DFT results

Formula; Space group; Case; Functional; Remark; Surface energy [J/m2]; lab value
Li2AgAl; F-43m; (110) surface, 11.0 Å film; PET-OMat-S (machine-learned potential); -; 0.8; -
Li2SbNbO6 (11-20) surface; R-3; 10.4 Å film; rSCAN; doubtful: it includes the strain energy of another functional's geometry; 1.4; -
PdCo2Si6 (10-11) surface; P-3m1; 12.4 Å film; DFT-LDA; -; 1.4; -
In2Ga3P5; R3m; (11-20) surface, 5.9 Å film; DFT-LDA; doubtful: it includes the strain energy of another functional's geometry; 0.9; -
CoPdSi2; P21; (100) surface, 4.6 Å film; GGA-PBEsol; -; 1.2; -
HfZr3O8 (001) surface; Immm; 10.4 Å film; GGA-PBE; -; 1.0; -
IrCoGeSi; P21; (100) surface, 9.2 Å film; optB88-vdW; doubtful: it includes the strain energy of another functional's geometry; 1.6; -
hexagonal NiS (10-10) surface; -; 6.0 Å film; r²SCAN; doubtful: it includes the strain energy of another functional's geometry; 0.5; -
Al2AsBi; R3m; (11-20) surface, 6.3 Å film; PBE+D3; doubtful: it includes the strain energy of another functional's geometry; 0.7; -
TaW2Ge2Si4 (010) surface; Cm; 9.2 Å film; MACE-MPA-0 (machine-learned potential); -; 1.6; -
Ti2MoSi6 (001) surface; C222; 12.9 Å film; r²SCAN; -; 2.1; -
Ga6P3Sb2As; C2; (100) surface, 18.4 Å film; r²SCAN; -; 0.6; -
α-Ti; P63/mmc; (0001) surface, 4.6 Å film; MACE-MPA-0 (machine-learned potential); -; 1.8; Ti (P63/mmc): mean surface energy = 1.7 J/m²
InGaSb2 (11-20) surface; P3m1; 11.1 Å film; PET-MAD-S 1.6+D3(BJ) (machine-learned potential); -; 0.5; -
CdMnSSe (11-20) surface; R3m; 7.6 Å film; GGA-PBEsol; not the ground state; 0.6; -
ilmenite-type MgGeO3 (0001) surface; R-3; 18.6 Å film; PET-MAD-S 1.6 (machine-learned potential); -; 1.1; -